Computed values

N2H4 adsorbed on the clean GaN(10-10) surface, molecular adsorbate, areal density 1.01 nm⁻² / r²SCAN+rVV10 / shortest bond from adsorbate N to surface Ga 2.18 angstrom / shortest H···N hydrogen-bond distance in N-H···N, adsorbate as donor 1.91 angstrom / largest change in N-H bond length on adsorption 0.042 angstrom / largest Δd(N-N) on adsorption 0.039 angstrom